Relaxed structures from a DFT study of the etch step *OH + *OH → *O + H2O(g) (H2O forming from OH and a neighbouring OH; once the site has reacted with 2 HCl) on bare monoclinic ZrO2(-111)

They can include metastable forms and reference structures, such as a clean host or a free molecule. Learned potentials proposed many of the starting structures, and made any amorphous part.

A slab (Cl2H2O72Zr36), relaxed in r2SCAN+rVV10 with the first 36 atoms held:
112
Lattice="11.9703 0 0 -4.9808 11.1149 0 0 0 22.5" pbc="T T F"
O 8.003 3.232 6
O 2.352 6.937 6
O -3.298 10.642 6
O 10.682 0.442 6.446
O 5.031 4.147 6.446
O -0.619 7.852 6.446
O 4.436 0.532 6.537
O -1.214 4.237 6.537
O 5.106 7.942 6.537
O 8.232 0.659 6.927
Zr 9.528 2.347 6.899
O 2.582 4.364 6.927
Zr 3.877 6.052 6.899
O -3.069 8.069 6.927
Zr -1.773 9.757 6.899
O 1.8 2.027 7.142
O 8.12 5.732 7.142
O 2.47 9.437 7.142
Zr 3.832 2.599 7.155
Zr -1.819 6.304 7.155
Zr 4.501 10.009 7.155
Zr 6.307 0.128 7.431
Zr 0.589 0.353 7.428
Zr 0.657 3.833 7.431
Zr 6.909 4.058 7.428
Zr 6.976 7.538 7.431
Zr 1.258 7.763 7.428
O 5.876 2.143 7.948
O 0.226 5.848 7.948
O 6.546 9.553 7.948
O -0.562 2.257 8.149
O 5.758 5.962 8.149
O 0.108 9.667 8.149
O 8.593 3.098 8.498
O 2.943 6.803 8.498
O -2.708 10.508 8.498
O 3.769 2.979 9.128
O -1.879 6.651 9.127
O 4.44 10.364 9.145
O 6.701 0.207 9.516
O 1.032 3.902 9.512
O 7.363 7.622 9.503
O 0.249 0.312 9.732
O 6.562 4.003 9.739
O 0.926 7.734 9.732
Zr 6.205 9.468 10.033
Zr 5.542 2.071 10.052
Zr -0.091 5.775 10.055
O 4.25 0.47 10.16
O 4.921 7.878 10.201
Zr -0.289 2.292 10.308
O -1.384 4.172 10.289
Zr 6.059 5.991 10.298
Zr 0.396 9.708 10.288
Zr 8.601 3.581 10.525
Zr 2.964 7.304 10.534
Zr -2.675 11.018 10.481
O 9.731 1.712 10.568
O 4.12 5.425 10.633
O -1.563 9.156 10.597
Zr -2.854 7.541 10.735
Zr 8.438 0.145 10.786
Zr 2.792 3.867 10.75
O 1.772 1.898 11.094
O 8.136 5.575 11.072
O 2.464 9.308 11.117
O 7.291 1.974 11.307
O 1.667 5.697 11.258
O -3.998 9.404 11.287
O 4.474 2.871 11.633
O -1.08 6.735 11.597
O 5.259 10.351 11.659
O 6.15 6.608 12.282
O 0.44 10.27 12.307
O -0.3 2.618 12.394
O -2.38 11.079 12.622
O 8.989 3.56 12.698
O 3.254 7.326 12.687
O -3.164 7.476 12.841
O 8.183 0.124 12.915
O 2.434 3.767 12.878
O 6.485 3.91 13.216
Zr 1.515 1.772 13.271
Zr 7.764 5.535 13.386
Zr 2.126 9.259 13.373
Zr -3.568 9.477 13.36
Zr 7.632 2.109 13.495
O 0.043 5.194 13.483
Zr 2.063 5.779 13.505
Zr 4.509 3.338 13.59
Zr -1.114 7.054 13.572
O 0.889 7.603 13.601
Zr 5.276 10.597 13.624
O 0.307 0.161 13.769
Zr -1.214 3.704 13.844
O 5.754 1.596 13.927
Zr 5.152 7.217 13.882
O 6.496 8.917 13.887
Zr -0.496 10.975 13.918
O 4.098 5.328 14.1
O -1.704 9.116 14.234
O 3.289 1.74 14.343
O -2.276 5.533 14.304
O 4.026 9.128 14.33
O 9.788 1.489 14.409
O 6.677 6.318 14.794
O 1.04 10.107 14.797
O 0.397 2.78 14.92
H 9.711 1.608 15.366
H 0.912 3.392 15.476
Cl 8.087 3.3 15.734
Cl 1.719 5.552 15.976

A slab (Cl2H2O72Zr36), relaxed in r2SCAN+rVV10 with the first 36 atoms held:
112
Lattice="11.9703 0 0 -4.9808 11.1149 0 0 0 22.5" pbc="T T F"
O 8.003 3.232 6
O 2.352 6.937 6
O -3.298 10.642 6
O 10.682 0.442 6.446
O 5.031 4.147 6.446
O -0.619 7.852 6.446
O 4.436 0.532 6.537
O -1.214 4.237 6.537
O 5.106 7.942 6.537
O 8.232 0.659 6.927
Zr 9.528 2.347 6.899
O 2.582 4.364 6.927
Zr 3.877 6.052 6.899
O -3.069 8.069 6.927
Zr -1.773 9.757 6.899
O 1.8 2.027 7.142
O 8.12 5.732 7.142
O 2.47 9.437 7.142
Zr 3.832 2.599 7.155
Zr -1.819 6.304 7.155
Zr 4.501 10.009 7.155
Zr 6.307 0.128 7.431
Zr 0.589 0.353 7.428
Zr 0.657 3.833 7.431
Zr 6.909 4.058 7.428
Zr 6.976 7.538 7.431
Zr 1.258 7.763 7.428
O 5.876 2.143 7.948
O 0.226 5.848 7.948
O 6.546 9.553 7.948
O -0.562 2.257 8.149
O 5.758 5.962 8.149
O 0.108 9.667 8.149
O 8.593 3.098 8.498
O 2.943 6.803 8.498
O -2.708 10.508 8.498
O 3.767 2.955 9.138
O -1.874 6.66 9.12
O 4.431 10.365 9.156
O 6.713 0.206 9.527
O 1.034 3.89 9.509
O 7.353 7.628 9.502
O 0.25 0.315 9.73
O 6.558 3.991 9.746
O 0.935 7.742 9.745
Zr 5.542 2.061 10.051
Zr -0.089 5.774 10.054
Zr 6.187 9.479 10.061
O 4.251 0.475 10.175
O 4.914 7.871 10.216
Zr -0.292 2.285 10.304
O -1.382 4.177 10.278
Zr 6.05 5.995 10.277
Zr 0.412 9.719 10.296
Zr 8.607 3.592 10.503
Zr 2.96 7.29 10.545
Zr -2.677 11.016 10.481
O 9.719 1.722 10.551
O 4.103 5.413 10.593
O -1.55 9.162 10.597
Zr -2.851 7.553 10.713
Zr 8.496 0.115 10.841
Zr 2.793 3.861 10.758
O 8.118 5.596 11.034
O 1.76 1.895 11.107
O 2.474 9.311 11.167
O 7.288 1.952 11.337
O 1.648 5.67 11.253
O -3.987 9.404 11.276
O -1.095 6.727 11.595
O 4.519 2.904 11.666
O 5.259 10.341 11.682
O 6.096 6.51 12.284
O 0.453 10.291 12.317
O -0.362 2.569 12.398
O 8.932 3.633 12.627
O -2.383 11.071 12.624
O 3.224 7.24 12.665
O -3.173 7.472 12.821
O 2.413 3.748 12.881
O 8.297 0.152 13.057
Zr 1.475 1.753 13.271
Zr 7.758 5.564 13.336
Zr -3.58 9.472 13.348
Zr 7.583 2.121 13.428
Zr 2.108 9.224 13.398
O 6.502 3.898 13.494
O 0.006 5.214 13.484
Zr 2.022 5.751 13.517
Zr 4.47 3.302 13.638
Zr -1.138 7.043 13.574
O 0.863 7.6 13.586
O 0.28 0.128 13.724
Zr -1.271 3.713 13.814
O 6.479 8.836 13.816
Zr 5.28 10.466 13.805
Zr 5.112 7.127 13.903
Zr -0.509 10.954 13.929
O 5.736 1.57 13.983
O 4.062 5.281 14.155
O -1.72 9.1 14.226
O -2.331 5.518 14.328
O 3.987 8.954 14.309
O 3.254 1.725 14.357
O 9.201 2.408 14.793
O 6.699 6.314 14.79
O 1.015 10.071 14.809
O 0.339 2.759 14.869
H 9.442 1.788 15.518
H 0.811 3.283 15.536
Cl 1.663 5.577 15.982
Cl 10.216 0.035 16.199

A slab (Cl2H2O72Zr36), relaxed in r2SCAN+rVV10 with the first 36 atoms held:
112
Lattice="11.9703 0 0 -4.9808 11.1149 0 0 0 22.5" pbc="T T F"
O 8.003 3.232 6
O 2.352 6.937 6
O -3.298 10.642 6
O 10.682 0.442 6.446
O 5.031 4.147 6.446
O -0.619 7.852 6.446
O 4.436 0.532 6.537
O -1.214 4.237 6.537
O 5.106 7.942 6.537
O 8.232 0.659 6.927
Zr 9.528 2.347 6.899
O 2.582 4.364 6.927
Zr 3.877 6.052 6.899
O -3.069 8.069 6.927
Zr -1.773 9.757 6.899
O 1.8 2.027 7.142
O 8.12 5.732 7.142
O 2.47 9.437 7.142
Zr 3.832 2.599 7.155
Zr -1.819 6.304 7.155
Zr 4.501 10.009 7.155
Zr 6.307 0.128 7.431
Zr 0.589 0.353 7.428
Zr 0.657 3.833 7.431
Zr 6.909 4.058 7.428
Zr 6.976 7.538 7.431
Zr 1.258 7.763 7.428
O 5.876 2.143 7.948
O 0.226 5.848 7.948
O 6.546 9.553 7.948
O -0.562 2.257 8.149
O 5.758 5.962 8.149
O 0.108 9.667 8.149
O 8.593 3.098 8.498
O 2.943 6.803 8.498
O -2.708 10.508 8.498
O 3.768 2.962 9.137
O -1.859 6.694 9.118
O 4.44 10.39 9.151
O 6.719 0.216 9.524
O 1.043 3.905 9.508
O 7.357 7.63 9.504
O 0.253 0.323 9.726
O 6.553 3.999 9.747
O 0.931 7.739 9.754
Zr 5.546 2.063 10.046
O 4.252 0.468 10.147
Zr -0.09 5.774 10.051
Zr 6.194 9.486 10.05
O -1.401 4.18 10.177
O 4.911 7.88 10.186
Zr -0.295 2.301 10.29
Zr 6.038 6.008 10.293
Zr 0.421 9.722 10.311
Zr 8.61 3.612 10.5
Zr 2.959 7.311 10.54
Zr -2.669 11.02 10.481
O 9.738 1.736 10.599
O 4.095 5.419 10.602
Zr -2.852 7.542 10.711
O -1.524 9.142 10.662
Zr 8.488 0.127 10.834
Zr 2.792 3.863 10.757
O 8.095 5.609 11.038
O 1.764 1.894 11.095
O 2.489 9.327 11.152
O 7.292 1.97 11.329
O 1.641 5.671 11.279
O -3.979 9.414 11.262
O -1.163 6.569 11.625
O 4.507 2.886 11.66
O 5.263 10.344 11.664
O -0.267 2.811 12.348
O 6.076 6.557 12.304
O 0.518 10.409 12.298
O 8.963 3.656 12.62
O 3.282 7.275 12.64
O -2.36 11.094 12.618
O -3.173 7.501 12.817
O 2.41 3.769 12.889
O 8.317 0.194 13.047
O 0.803 7.667 13.2
Zr 1.496 1.795 13.252
Zr 7.741 5.6 13.336
Zr -3.573 9.489 13.329
Zr 7.601 2.148 13.413
O 6.51 3.917 13.447
Zr 2.112 9.217 13.415
Zr 2.059 5.809 13.47
O 0.284 0.175 13.619
Zr 4.488 3.306 13.625
Zr -1.133 7.097 13.57
Zr 5.3 10.507 13.749
Zr -1.259 3.772 13.832
O 6.508 8.87 13.849
O 0.103 5.309 13.892
Zr -0.49 10.987 13.903
O 5.771 1.594 14.029
Zr 5.081 7.157 13.956
O 4.072 5.251 14.118
O -1.708 9.114 14.213
O 3.264 1.734 14.345
O -2.346 5.548 14.3
O 4.036 9.042 14.26
O 9.219 2.464 14.79
O 6.681 6.324 14.806
O 0.986 10.037 14.803
O 0.236 2.639 14.888
H 9.452 1.847 15.516
H -0.029 1.958 15.527
Cl 2.346 6.997 15.69
Cl 10.414 0.159 16.174

A slab (Cl2H2O72Zr36), relaxed in r2SCAN+rVV10 with the first 36 atoms held:
112
Lattice="11.9703 0 0 -4.9808 11.1149 0 0 0 22.5" pbc="T T F"
O 8.003 3.232 6
O 2.352 6.937 6
O -3.298 10.642 6
O 10.682 0.442 6.446
O 5.031 4.147 6.446
O -0.619 7.852 6.446
O 4.436 0.532 6.537
O -1.214 4.237 6.537
O 5.106 7.942 6.537
O 8.232 0.659 6.927
Zr 9.528 2.347 6.899
O 2.582 4.364 6.927
Zr 3.877 6.052 6.899
O -3.069 8.069 6.927
Zr -1.773 9.757 6.899
O 1.8 2.027 7.142
O 8.12 5.732 7.142
O 2.47 9.437 7.142
Zr 3.832 2.599 7.155
Zr -1.819 6.304 7.155
Zr 4.501 10.009 7.155
Zr 6.307 0.128 7.431
Zr 0.589 0.353 7.428
Zr 0.657 3.833 7.431
Zr 6.909 4.058 7.428
Zr 6.976 7.538 7.431
Zr 1.258 7.763 7.428
O 5.876 2.143 7.948
O 0.226 5.848 7.948
O 6.546 9.553 7.948
O -0.562 2.257 8.149
O 5.758 5.962 8.149
O 0.108 9.667 8.149
O 8.593 3.098 8.498
O 2.943 6.803 8.498
O -2.708 10.508 8.498
O 3.771 2.948 9.132
O -1.869 6.682 9.132
O 4.439 10.396 9.143
O 6.711 0.216 9.524
O 1.042 3.911 9.507
O 7.367 7.623 9.509
O 0.241 0.314 9.737
O 6.562 4 9.742
O 0.931 7.744 9.752
Zr 5.548 2.056 10.048
Zr -0.107 5.782 10.032
Zr 6.214 9.48 10.061
O 4.247 0.472 10.184
O -1.399 4.182 10.19
O 4.918 7.872 10.151
Zr -0.285 2.298 10.303
Zr 6.044 5.997 10.276
Zr 0.403 9.736 10.325
Zr 8.615 3.608 10.506
Zr 2.975 7.335 10.516
Zr -2.69 10.997 10.502
O 9.752 1.728 10.627
O 4.089 5.42 10.59
O -1.54 9.14 10.619
Zr 2.802 3.845 10.729
Zr 8.489 0.117 10.816
Zr -2.861 7.563 10.756
O 1.768 1.883 11.094
O 8.111 5.603 11.053
O 2.452 9.338 11.155
O 7.294 1.967 11.325
O 1.637 5.684 11.274
O -3.984 9.401 11.287
O 4.537 2.925 11.646
O -1.086 6.633 11.648
O 5.178 10.248 11.65
O -0.234 2.862 12.347
O 6.073 6.53 12.283
O 0.45 10.331 12.349
O 8.958 3.651 12.63
O 3.29 7.273 12.594
O -2.37 11.082 12.648
O 2.438 3.766 12.837
O -3.198 7.492 12.855
O 8.3 0.18 13.053
O 0.151 0.191 13.344
Zr 1.479 1.758 13.273
Zr 7.764 5.596 13.338
Zr 2.053 5.774 13.342
Zr 7.576 2.143 13.411
Zr 2.084 9.294 13.418
O 6.502 3.934 13.466
Zr -3.543 9.504 13.462
Zr 4.482 3.35 13.611
Zr -1.093 7.043 13.601
O 0.95 7.588 13.628
Zr 5.278 10.48 13.73
Zr -1.257 3.729 13.848
O 0.152 5.235 13.948
Zr 5.106 7.175 13.902
O 6.486 8.864 13.851
O 5.745 1.608 13.989
O -1.521 8.991 14.013
Zr -0.565 10.982 14.001
O 3.303 1.829 14.277
O 3.902 5.357 14.275
O -2.326 5.519 14.315
O 3.968 8.975 14.322
O 9.193 2.448 14.794
O 6.662 6.313 14.791
O 1.018 10.116 14.842
O 0.218 2.562 14.891
H 9.429 1.813 15.505
H 0 1.877 15.545
Cl -2.985 10.718 15.689
Cl 10.388 0.134 16.135

A slab (Cl2O71Zr36), relaxed in r2SCAN+rVV10 with the first 36 atoms held:
109
Lattice="11.9703 0 0 -4.9808 11.1149 0 0 0 22.5" pbc="T T F"
O 8.003 3.232 6
O 2.352 6.937 6
O -3.298 10.642 6
O 10.682 0.442 6.446
O 5.032 4.147 6.446
O -0.619 7.852 6.446
O 4.436 0.532 6.537
O -1.214 4.237 6.537
O 5.106 7.942 6.537
O 8.232 0.659 6.926
Zr 9.528 2.347 6.899
O 2.582 4.364 6.926
Zr 3.877 6.052 6.899
O -3.069 8.069 6.926
Zr -1.773 9.757 6.899
O 1.8 2.027 7.142
O 8.12 5.732 7.142
O 2.47 9.437 7.142
Zr 3.832 2.599 7.155
Zr -1.819 6.304 7.155
Zr 4.501 10.009 7.155
Zr 6.307 0.128 7.431
Zr 0.589 0.353 7.428
Zr 0.657 3.833 7.431
Zr 6.909 4.058 7.428
Zr 6.976 7.538 7.431
Zr 1.258 7.762 7.428
O 5.876 2.143 7.948
O 0.226 5.848 7.948
O 6.546 9.553 7.948
O -0.562 2.257 8.149
O 5.758 5.962 8.149
O 0.108 9.667 8.149
O 8.593 3.098 8.498
O 2.943 6.803 8.498
O -2.708 10.508 8.498
O 3.769 2.973 9.133
O -1.865 6.686 9.123
O 4.447 10.375 9.14
O 6.705 0.221 9.513
O 1.039 3.916 9.508
O 7.368 7.615 9.508
O 0.245 0.313 9.729
O 6.568 4.006 9.744
O 0.92 7.732 9.742
Zr 5.523 2.074 10.034
Zr 6.219 9.463 10.03
O 4.242 0.471 10.145
Zr -0.09 5.781 10.052
O -1.404 4.176 10.182
O 4.922 7.879 10.183
Zr -0.279 2.296 10.283
Zr 6.041 5.995 10.311
Zr 0.404 9.714 10.309
Zr 8.632 3.603 10.52
Zr 2.961 7.318 10.529
Zr -2.681 11.04 10.505
O 9.739 1.721 10.61
O 4.101 5.425 10.611
Zr -2.847 7.538 10.729
O -1.535 9.138 10.667
Zr 8.455 0.122 10.77
Zr 2.783 3.86 10.765
O 1.768 1.907 11.084
O 8.118 5.578 11.09
O 2.475 9.326 11.106
O 7.275 1.979 11.3
O 1.655 5.695 11.276
O -3.994 9.409 11.274
O -1.159 6.575 11.628
O 5.258 10.328 11.641
O 4.522 2.906 11.655
O -0.258 2.842 12.307
O 6.099 6.556 12.317
O 0.5 10.415 12.286
O 3.318 7.335 12.644
O -2.391 11.076 12.634
O 8.975 3.557 12.741
O -3.167 7.506 12.838
O 8.246 0.145 12.921
O 2.436 3.807 12.878
O 0.812 7.707 13.174
Zr 7.556 2.106 13.342
Zr -3.579 9.501 13.346
Zr 1.427 1.88 13.376
Zr 7.773 5.582 13.374
Zr 2.109 9.257 13.413
O 6.524 3.91 13.487
Zr 2.106 5.854 13.455
Zr 4.479 3.324 13.623
Zr -1.126 7.118 13.575
Zr 5.276 10.566 13.612
O 0.242 0.182 13.717
O 6.483 8.906 13.843
Zr -1.075 3.786 13.877
O 0.143 5.391 13.867
Zr -0.523 10.998 13.886
O 5.75 1.593 13.992
Zr 5.112 7.201 13.959
O 4.091 5.284 14.12
O -1.716 9.124 14.239
O 3.282 1.754 14.341
O -2.308 5.545 14.328
O 4.052 9.149 14.308
O 0.356 2.779 14.787
O 6.7 6.352 14.818
O 0.978 10.069 14.794
Cl 9.448 1.707 15.153
Cl 2.378 7.065 15.671

A slab (Cl2O71Zr36), relaxed in r2SCAN+rVV10 with the first 36 atoms held:
109
Lattice="11.9703 0 0 -4.9808 11.1149 0 0 0 22.5" pbc="T T F"
O 8.003 3.232 6
O 2.352 6.937 6
O -3.298 10.642 6
O 10.682 0.442 6.446
O 5.031 4.147 6.446
O -0.619 7.852 6.446
O 4.436 0.532 6.537
O -1.214 4.237 6.537
O 5.106 7.942 6.537
O 8.232 0.659 6.927
Zr 9.528 2.347 6.899
O 2.582 4.364 6.927
Zr 3.877 6.052 6.899
O -3.069 8.069 6.927
Zr -1.773 9.757 6.899
O 1.8 2.027 7.142
O 8.12 5.732 7.142
O 2.47 9.437 7.142
Zr 3.832 2.599 7.155
Zr -1.819 6.304 7.155
Zr 4.501 10.009 7.155
Zr 6.307 0.128 7.431
Zr 0.589 0.353 7.428
Zr 0.657 3.833 7.431
Zr 6.909 4.058 7.428
Zr 6.976 7.538 7.431
Zr 1.258 7.763 7.428
O 5.876 2.143 7.948
O 0.226 5.848 7.948
O 6.546 9.553 7.948
O -0.562 2.257 8.149
O 5.758 5.962 8.149
O 0.108 9.667 8.149
O 8.593 3.098 8.498
O 2.943 6.803 8.498
O -2.708 10.508 8.498
O 3.775 2.967 9.128
O -1.876 6.649 9.137
O 4.443 10.381 9.14
O 6.699 0.212 9.513
O 1.039 3.916 9.517
O 7.365 7.631 9.507
O 0.245 0.318 9.738
O 6.553 4.008 9.737
O 0.919 7.721 9.734
Zr -0.106 5.777 10.046
Zr 6.204 9.488 10.043
Zr 5.555 2.065 10.056
O 4.254 0.464 10.169
O 4.918 7.886 10.177
Zr -0.294 2.31 10.333
O -1.39 4.174 10.255
Zr 6.055 6.002 10.298
Zr 0.396 9.705 10.288
Zr 8.593 3.602 10.519
Zr 2.974 7.326 10.517
Zr -2.674 11 10.479
O 9.747 1.731 10.609
O 4.108 5.428 10.636
O -1.562 9.135 10.591
Zr 2.811 3.849 10.733
Zr 8.441 0.146 10.782
Zr -2.86 7.535 10.754
O 1.775 1.884 11.077
O 8.107 5.597 11.059
O 2.458 9.309 11.08
O 7.308 1.985 11.297
O 1.654 5.691 11.288
O -3.999 9.402 11.289
O 4.489 2.864 11.637
O -1.065 6.685 11.647
O 5.237 10.356 11.661
O 6.112 6.622 12.289
O 0.427 10.226 12.309
O -0.214 2.774 12.436
O -2.364 11.073 12.616
O 8.952 3.653 12.654
O 3.257 7.349 12.651
O 2.462 3.745 12.847
O -3.182 7.479 12.844
O 8.095 0.072 12.884
Zr 1.564 1.752 13.228
O 6.459 3.929 13.237
Zr 7.727 5.55 13.399
Zr 2.028 5.759 13.37
Zr 2.134 9.258 13.375
Zr -3.596 9.475 13.369
Zr 7.708 2.095 13.477
Zr 4.528 3.337 13.604
Zr -1.11 7.045 13.618
Zr 5.221 10.719 13.635
O 0.297 0.194 13.667
O 0.919 7.569 13.687
O 0.105 5.196 13.848
O 5.784 1.596 13.935
Zr -1.35 3.619 13.912
Zr 5.132 7.285 13.888
O 6.481 8.956 13.925
Zr -0.473 10.978 13.919
O 9.764 1.58 14.063
O 3.912 5.364 14.233
O -1.717 9.104 14.244
O 3.323 1.73 14.318
O -2.302 5.539 14.276
O 4.002 9.16 14.342
O 6.61 6.332 14.803
O 1.038 10.091 14.805
Cl 0.482 2.688 15.495
Cl 8.223 3.383 15.654

A slab (Cl2O71Zr36), relaxed in r2SCAN+rVV10 with the first 36 atoms held:
109
Lattice="11.9703 0 0 -4.9808 11.1149 0 0 0 22.5" pbc="T T F"
O 8.003 3.232 6
O 2.352 6.937 6
O -3.298 10.642 6
O 10.682 0.442 6.446
O 5.031 4.147 6.446
O -0.619 7.852 6.446
O 4.436 0.532 6.537
O -1.214 4.237 6.537
O 5.106 7.942 6.537
O 8.232 0.659 6.927
Zr 9.528 2.347 6.899
O 2.582 4.364 6.927
Zr 3.877 6.052 6.899
O -3.069 8.069 6.927
Zr -1.773 9.757 6.899
O 1.8 2.027 7.142
O 8.12 5.732 7.142
O 2.47 9.437 7.142
Zr 3.832 2.599 7.155
Zr -1.819 6.304 7.155
Zr 4.501 10.009 7.155
Zr 6.307 0.128 7.431
Zr 0.589 0.353 7.428
Zr 0.657 3.833 7.431
Zr 6.909 4.058 7.428
Zr 6.976 7.538 7.431
Zr 1.258 7.763 7.428
O 5.876 2.143 7.948
O 0.226 5.848 7.948
O 6.546 9.553 7.948
O -0.562 2.257 8.149
O 5.758 5.962 8.149
O 0.108 9.667 8.149
O 8.593 3.098 8.498
O 2.943 6.803 8.498
O -2.708 10.508 8.498
O 3.768 2.961 9.139
O -1.876 6.659 9.129
O 4.451 10.38 9.137
O 6.699 0.218 9.511
O 1.045 3.907 9.519
O 7.36 7.633 9.506
O 0.252 0.319 9.73
O 6.555 4.011 9.735
O 0.909 7.716 9.745
Zr 5.538 2.073 10.042
Zr 6.206 9.48 10.046
Zr -0.09 5.774 10.057
O 4.252 0.467 10.175
O -1.388 4.165 10.221
O 4.915 7.892 10.196
Zr -0.289 2.299 10.306
Zr 6.039 6.017 10.307
Zr 0.408 9.703 10.304
Zr 8.605 3.619 10.5
Zr 2.956 7.309 10.535
Zr -2.668 10.999 10.481
O 9.742 1.735 10.611
O 4.098 5.428 10.601
O -1.547 9.129 10.625
Zr -2.858 7.53 10.739
Zr 8.447 0.129 10.76
Zr 2.802 3.87 10.772
O 1.786 1.882 11.086
O 8.081 5.604 11.061
O 2.471 9.305 11.069
O 7.302 1.993 11.293
O 1.656 5.681 11.295
O -3.997 9.403 11.286
O -1.156 6.585 11.632
O 4.547 2.92 11.658
O 5.267 10.391 11.657
O 6.069 6.577 12.322
O 0.475 10.302 12.299
O -0.225 2.758 12.41
O 8.947 3.659 12.628
O -2.371 11.071 12.624
O 3.281 7.34 12.661
O -3.18 7.483 12.846
O 8.138 0.069 12.857
O 2.426 3.743 12.882
Zr 1.587 1.756 13.232
O 0.807 7.614 13.293
Zr 7.697 2.062 13.373
Zr 7.705 5.602 13.379
Zr 2.13 9.217 13.396
Zr -3.612 9.479 13.368
Zr 2.063 5.795 13.481
Zr 4.555 3.296 13.631
O 6.584 3.872 13.584
Zr -1.132 7.034 13.594
Zr 5.223 10.752 13.631
O 0.284 0.227 13.69
Zr -1.311 3.645 13.835
O 0.091 5.24 13.848
O 6.466 8.982 13.897
Zr -0.468 10.948 13.919
O 5.824 1.533 13.973
O 4.102 5.251 14.043
Zr 5.076 7.272 13.972
O -1.728 9.09 14.237
O 3.336 1.71 14.332
O 9.583 1.736 14.266
O -2.36 5.462 14.327
O 4.049 9.238 14.288
O 6.654 6.396 14.823
O 1.01 10.011 14.812
Cl 0.458 2.715 15.476
Cl 2.571 7.033 15.678

A slab (Cl2O71Zr36), relaxed in r2SCAN+rVV10 with the first 36 atoms held:
109
Lattice="11.9703 0 0 -4.9808 11.1149 0 0 0 22.5" pbc="T T F"
O 8.003 3.232 6
O 2.352 6.937 6
O -3.298 10.642 6
O 10.682 0.442 6.446
O 5.031 4.147 6.446
O -0.619 7.852 6.446
O 4.436 0.532 6.537
O -1.214 4.237 6.537
O 5.106 7.942 6.537
O 8.232 0.659 6.927
Zr 9.528 2.347 6.899
O 2.582 4.364 6.927
Zr 3.877 6.052 6.899
O -3.069 8.069 6.927
Zr -1.773 9.757 6.899
O 1.8 2.027 7.142
O 8.12 5.732 7.142
O 2.47 9.437 7.142
Zr 3.832 2.599 7.155
Zr -1.819 6.304 7.155
Zr 4.501 10.009 7.155
Zr 6.307 0.128 7.431
Zr 0.589 0.353 7.428
Zr 0.657 3.833 7.431
Zr 6.909 4.058 7.428
Zr 6.976 7.538 7.431
Zr 1.258 7.763 7.428
O 5.876 2.143 7.948
O 0.226 5.848 7.948
O 6.546 9.553 7.948
O -0.562 2.257 8.149
O 5.758 5.962 8.149
O 0.108 9.667 8.149
O 8.593 3.098 8.498
O 2.943 6.803 8.498
O -2.708 10.508 8.498
O 3.773 2.959 9.138
O -1.874 6.656 9.131
O 4.441 10.394 9.15
O 6.716 0.216 9.521
O 1.038 3.904 9.518
O 7.353 7.642 9.509
O 0.252 0.325 9.724
O 6.545 4.003 9.735
O 0.92 7.721 9.757
Zr 5.55 2.057 10.047
Zr -0.095 5.774 10.062
Zr 6.177 9.507 10.083
O 4.261 0.46 10.167
O -1.388 4.167 10.244
O 4.902 7.889 10.198
Zr -0.299 2.295 10.304
Zr 6.036 6.03 10.294
Zr 0.427 9.715 10.305
Zr 8.58 3.624 10.471
Zr 2.953 7.304 10.543
Zr -2.658 10.971 10.452
O 9.735 1.763 10.616
O 4.09 5.425 10.59
O -1.53 9.115 10.609
Zr -2.865 7.532 10.735
Zr 8.502 0.117 10.843
Zr 2.809 3.876 10.755
O 1.808 1.867 11.035
O 8.062 5.623 11.028
O 2.479 9.311 11.118
O 7.301 1.985 11.324
O 1.635 5.66 11.301
O -3.983 9.415 11.282
O 4.531 2.901 11.664
O -1.166 6.556 11.663
O 5.278 10.411 11.682
O 6.036 6.564 12.315
O 0.485 10.312 12.309
O -0.199 2.713 12.456
O 8.889 3.73 12.567
O -2.329 11.054 12.587
O 3.239 7.292 12.651
O -3.197 7.498 12.836
O 2.407 3.72 12.879
O 8.205 0.115 12.988
Zr 1.642 1.704 13.11
O 0.783 7.582 13.31
Zr 7.671 2.098 13.411
Zr 7.661 5.639 13.368
Zr 2.122 9.19 13.391
Zr -3.626 9.495 13.366
Zr 2.024 5.764 13.496
Zr 4.535 3.289 13.635
O 6.554 3.887 13.579
Zr -1.157 7.057 13.62
O 0.343 0.271 13.731
Zr -1.446 3.699 13.719
O 6.461 8.965 13.831
Zr 5.247 10.701 13.899
Zr -0.457 10.941 13.935
O 5.799 1.54 14.002
O 0.099 5.163 13.994
O 4.074 5.232 14.046
Zr 5.027 7.245 13.967
O -1.735 9.082 14.231
O 4.019 9.126 14.228
O -2.4 5.505 14.312
O 3.283 1.711 14.35
O 9.542 2.041 14.361
O 6.626 6.404 14.821
O 0.997 9.986 14.815
Cl 2.547 6.987 15.687
Cl 5.528 10.922 16.302
